First-principles data

Crystal & Symmetry & Theory & Energy relative to the rutile phase [meV per atom] \\
\hline
fluorite-type tin(IV) oxide & - & rigid-ion Morse (force field) & 312.0 \\
quartz (silicon(IV) oxide) & No. 152 & DFT-LDA & -4.88 \\